Task: estimate the PBE result for the (100) surface of MnP-type PtGe (space group Pnma) (8.7 Å film).
Answer: average nearest-neighbor distance 2.503 Å, distance between the top and bottom atomic planes of the slab 7.890 Å and closest atom–atom distance 2.470 Å

Task: estimate the LDA result for the (100) facet of Sr2HfTiO6 (space group I4/m, no. 87) (11.1 Å thick).
Answer: average nearest-neighbor distance 2.026 Å, distance between the top and bottom atomic planes of the slab 10.26 Å and closest atom–atom distance 1.753 Å

Q: What does PBE give for a slab model of the (010) surface of hafnium zirconate (thickness ≈ 10 Å, indices referred to the ordered cell, S substituted for the outermost O)?
A: The average nearest-neighbor distance is 2.182 Å, the thickness t measured between outermost atomic centres is 10.03 Å and the separation between a replacement atom and the closest atom in the rest of the thin film is 2.602 Å.

Task: estimate the PBE result for the (11-20) facet of Hg2ZnS2Se (space group P3m1, no. 156) (10.4 Å thick).
Answer: average nearest-neighbor distance 2.464 Å, distance between the top and bottom atomic planes of the slab 9.144 Å and closest atom–atom distance 2.309 Å

Q: What does PBE give for the (110) surface of zinc-blende CdTe (space group F-43m) (7.0 Å film)?
A: The average nearest-neighbor distance is 2.819 Å, the distance between the top and bottom atomic planes of the slab is 5.051 Å and the closest atom–atom distance is 2.805 Å.

Task: estimate the PBEsol result for the (11-20) facet of TiMoN2 (space group P-6m2, no. 187) (8.5 Å thick).
Answer: average nearest-neighbor distance 2.062 Å, distance between the top and bottom atomic planes of the slab 7.023 Å and closest atom–atom distance 1.968 Å

Task: estimate the PBE result for the (010) facet of MnP-type nickel monogermanide (3.5 Å thick).
Answer: average nearest-neighbor distance 2.387 Å, distance between the top and bottom atomic planes of the slab 2.643 Å and closest atom–atom distance 2.387 Å

Q: What does PBE give for the (110) facet of Ni2GeSi (space group Pmm2, no. 25) (9.1 Å thick)?
A: The average nearest-neighbor distance is 2.347 Å, the distance between the top and bottom atomic planes of the slab is 7.253 Å and the closest atom–atom distance is 2.290 Å.